First-principles data

When rhombohedral LiMoOS (space group R3m, no. 160) (at 15 GPa) is calculated with DFT-PBEsol, the density of electronic states g(E) within roughly 0.2 eV on either side of the Fermi level is 0.371 states/eV per atom and the average Fermi velocity is 4.674 10⁵ m/s.